Computed values

Compound; Case; Method; Remark; Removal energy (at the easiest site found, with any ligands taken from the surface) [eV]
OH-terminated Si(111) (one OH per top Si) with 7.8 OH per nm² replaced by F; removal of one surface atom as SiF4(g), 1.15 nm² cell; RPBE//r²SCAN+rVV10; "not checked against measurements; an upper bound"; 3.88
S-covered Ru(101̄0) at a coverage of 4.4 S atoms/nm², starting from the clean surface; removal of one surface atom as Ru(g), 0.92 nm² cell; r²SCAN+rVV10; "not checked against measurements; an upper bound; its electronic state is in doubt; r2SCAN+rVV10's magnetism here may be an artefact"; 7.50
a-SiO₂ (free OH termination) + 4.1 HCl(ads)/nm² in a rearranged geometry; removal of one surface atom as SiCl4(g), 1.45 nm² cell; rev-vdW-DF2//r²SCAN+rVV10; "not checked against measurements; a rebuilt layer, which a real surface needn't reach; an upper bound; one patch of a glass that a learned potential made"; 1.29
initially bare ZrN(100), after adsorbing 19.1 H per nm²; removal of one surface atom as ZrH(g), 0.84 nm² cell; r²SCAN+rVV10; "not checked against measurements; a rebuilt layer, which a real surface needn't reach; an upper bound"; 8.86
O-adsorbed InP(110) (θ = 24.5 O/nm², initially adsorbate-free surface); removal of one surface atom as In(g), 1.47 nm² cell; r²SCAN+rVV10; "not checked against measurements; a rebuilt layer, which a real surface needn't reach; an upper bound"; 5.93
clean p(2×2)-reconstructed Ge(100) surface with asymmetric (buckled) dimers after uptake of 6.3 N atoms/nm²; removal of one surface atom as Ge(g), 1.28 nm² cell; r²SCAN+rVV10; "not checked against measurements; a rebuilt layer, which a real surface needn't reach; an upper bound"; 4.50
NH₂/NH₃-terminated GaN(0001) (3:1, one ligand on every top Ga) after HF adsorption at 3.8 nm⁻²; removal of one surface atom as GaF3(g), 1.05 nm² cell; RPBE//r²SCAN+rVV10; "not checked against measurements; an upper bound; the polar slab has an unscreened field"; 6.75
Cl-covered Pd(111) at a coverage of 7.6 Cl atoms/nm², starting from the clean surface; removal of one surface atom as Pd(g), 0.79 nm² cell; rev-vdW-DF2//r²SCAN+rVV10; "not checked against measurements; an upper bound; its electronic state is in doubt; r2SCAN+rVV10's magnetism here may be an artefact"; 4.36